Simulation summary

non-crystalline In–Ga–Zn oxide with [In]:[Ga]:[Zn] = 1:2:1, Zn atom (with a share of the trapped electrons; neighbours O at 1.98, 2.12 and 2.18 Å; nearest metal Zn at 2.47 Å; 3.6 Å from the defect) at interstitial H (charge -1; as a hydroxyl; nearest metals Ga at 2.5 Å, Ga at 2.6 Å, Ga at 2.6 Å, In at 2.7 Å and Ga at 3.4 Å); r²SCAN (remark: not checked against measurements; a learned potential made the glass; metals trap two of the electrons, and in HSE06 such forms are almost never as stable as charge +1; includes a lasting rearrangement of the glass; without the cell's charged background, about 0.2 eV higher per unit of positive charge; with the core hole its sign may differ); initial-state Zn 1s binding-energy shift (relative to its element's mean in the defect-free film): 0.99 eV; initial-state Zn 1s binding-energy shift (relative to the same atom without the defect): 0.85 eV
oxygen vacancy in amorphous In–Ga–Zn–O (In:Ga:Zn = 3:1:1), 168-atom supercell, sample 3; HSE06 + transition-state theory with r2SCAN prefactors (remark: a learned potential made the glass; not checked against measurements; the highest saddle's energy is only estimated); activation energy of the defect's diffusivity (charge +2, 100 to 400 °C): 1.38 eV; log10 of the diffusivity's Arrhenius prefactor in cm²/s (charge +2, 100 to 400 °C): -1.0
reaction in which water, assisted by HF, cleaves the B–F bond of [B(OH)₃-F]⁻ in aqueous solution, microsolvated by 3 additional H2O, c(etchant) = 1 mol/L, dissociative path; r2SCAN-D4/SMD//B3LYP-D4 (remark: this method missed its lab check); Gibbs energy barrier at 25 °C (largest rise from the reactants or any minimum reached first): 36.1 kJ/mol; log10 of the Eyring rate per bond in s⁻¹ (25 °C, 1 mol/L of etchant): 6.5
IrO(MeCp) adsorbed on Ir(111); rev-vdW-DF2; shortest bond from adsorbate Ir to surface Ir: 2.47 Å; shortest bond from adsorbate C to surface Ir: 2.13 Å; longest C-C bond length within the adsorbate: 1.52 Å; Ir-C bond length within the adsorbate: 2.08 Å; Ir-O bond length within the adsorbate: 1.73 Å
slab model of the orthorhombic Pca21 HfO₂ (011) surface (free-standing, 8 cation layers), c-axis polarization, 1 HF added to each side of the slab, in-plane cell area 37 Å²; r2SCAN on r2SCAN+rVV10 geometries (remark: not checked against measurements); energy of the crystal that it was cut from relative to the bulk monoclinic (P21/c) phase: 61.7 meV per cation
RuAl (Pm-3m), interstitial B, most stable site, B next to 2 Al and 4 Ru, B taken from α-rhombohedral B; r²SCAN (remark: not checked against measurements); solution energy (without zero-point energy): 0.86 eV
dissociative electron ionisation of an isolated TaHF molecule into TaH⁺, atomic fluorine and 2 outgoing electrons; PBE0-D3(BJ)//ωB97X-D3(BJ) (remark: not checked against measurements; a ground state's spin is unsure); thermochemical threshold energy at 0 K: 13.57 eV
amorphous form of InGaZnO₄, H atom (neighbours Zn at 1.85 Å (which has 4 O); nearest O at 2.37 and 2.59 Å) with the most spin in its sphere at interstitial H (charge 0; as H on metal; nearest metals Zn at 1.9 Å, In at 2.7 Å, Ga at 2.9 Å, Ga at 3.2 Å and In at 3.2 Å); HSE06 on r2SCAN geometries (remark: a learned potential made the glass; the structure isn't a minimum in HSE06; this form is never the stable one in HSE06); net s spin on the atom (in its PAW sphere): 0.305 electrons
gaseous AlH2(OH), name: dihydrido(hydroxo)aluminium; PBE0-D3(BJ)//ωB97X-D3(BJ) (remark: not checked against measurements); vertical ionization energy: 10.87 eV; adiabatic ionization energy: 10.26 eV
pseudomorphic AlAs on GaAs(001), interface ID: 1; HISS (remark: not checked against measurements); conduction band offset (CBM of AlAs less that of GaAs): 0.10 eV
bare Rh(111), N atom (bonded to 2 C and Ta, and to Rh of the surface; one of 3 alike) of intact adsorbed Ta(NMe2)5, coverage 1.01 per nm²; PBEsol ΔSCF on r2SCAN+rVV10 geometries (remark: not checked against measurements; at best metastable, as a reacted form is lower); core-level N 1s binding-energy shift (relative to N bonded to 2 C and Ta in gaseous Ta(NMe2)5, 1.45, 1.45 and 2.04 Å from its heavy neighbours, after adding the adsorbate-free surface's work function): 0.84 eV
NH₂/NH-terminated amorphous Si₃N₄ (4.3 NH₂/nm², 4.3 NH/nm²), full inhibitor layer of pinacolborane (bound by HBpin + H* → BC6H12O2* + H2), 1.16 nm² supercell, coverage of 1.7 molecules/nm²; r2SCAN+rVV10 (remark: this method missed its lab check on layers' densities and losses; one patch of a glass that a learned potential made; the slab has a lower form); mean reaction energy per molecule: -1.25 eV; reaction energy of putting back the most weakly held molecule: -1.27 eV